* Ag(110)/MgI$_2$(0001) interface: r²SCAN+rVV10 (remark: this method failed a lab check: work of separation) work of separation W$_{sep}$ 0.364 J/m²